rev-vdW-DF2 predicts that the reaction HI* → H* + I* on Ru(0001) precovered with 2.5 acac per nm² (1.59 nm² cell, acac: acetylacetonate) (remark: not checked against measurements; an adsorbed state may be short-lived; only a state on top of the layer, and a chemisorbed one may have been missed) has a reaction energy (each species adsorbed separately) of -2.40 eV. r2SCAN+rVV10 gives the reaction Si-N + H2 → Si-H + H-N of one molecule with one Si-N bond in hydrogenated amorphous silicon carbonitride (a-SiCN:H, 21 at.% H, Si46N32C26H28 cell) (mean over 3 typical bonds) (remark: this method missed its lab check on reaction energies; the glass is a bond-switching model; this glass's gap and easiest reactions may be those of defects; many such bonds gave no path; at some sites the attacked bond doesn't fully break) a reaction energy (from the free gas and the empty glass, negative if favourable) of 1.36 eV. optB88-vdW//rev-vdW-DF2 predicts that the dissociation of adsorbed BCl2 into adsorbed BCl and Cl on Rh(100) (remark: not checked against measurements) has a reaction energy (each species adsorbed separately) of -1.14 eV. RPBE//rev-vdW-DF2 gives the reaction TiF4* + Si* → TiF3* + SiF* on Si/Ti-terminated C54-TiSi2(131) (axes a < b < c) (remark: this method puts whole depositions too far uphill) a reaction energy (each species adsorbed separately) of -0.05 eV. optB88-vdW//rev-vdW-DF2 predicts that the reaction Ir(cod)(Cp)* → Ir(cyclo[CCHCHCHCH])(cod)* + H* on Ir(100) (cod: 1,5-cyclooctadiene) (remark: this method puts whole depositions too far uphill; an adsorbate's ring lies on the surface, and has nearly left its metal) has a reaction energy (each species adsorbed separately) of -3.59 eV. rev-vdW-DF2//r2SCAN+rVV10 predicts that the reaction InCl3(g) → InCl2* + Cl* (dissociative adsorption) at the two atoms of one dimer (bare Ge and bare Ge) on Ge(001)-(2×1) with all other surface sites capped by H (2.56 nm² cell) (remark: not checked against measurements) has a reaction energy (from the separated reactants to the product) of -2.03 eV. r2SCAN+rVV10 gives the reaction Si-O + HCl → Si-Cl + H-O of one molecule with one Si-O bond in low-density amorphous form of SiO2 (at one 1.64 Å bond picked for a low product, with the attacked Si bonded to 4 O, and the leaving O to 2 Si at an angle of 134° to the bond) (remark: this method missed its lab check on reaction energies; the glass is a bond-switching model) a reaction energy (from the free gas and the empty glass, negative if favourable) of -0.27 eV. RPBE//rev-vdW-DF2 predicts that the reaction Al(CH3)Br* → Al(CH3)* + Br* on Al-terminated D023-ZrAl3(110) (remark: this method puts whole depositions too far uphill) has a reaction energy (each species adsorbed separately) of -0.15 eV.